antipolar orthorhombic (Pbca) ZrO2 with Ca on 6.25% of the cation sites and compensating vacancies on 3.12% of the O sites, stress-free, one quasi-random Zr30Ca2O62 cell
functional: r2SCAN+rVV10
volume per cation site: 34.01 Å³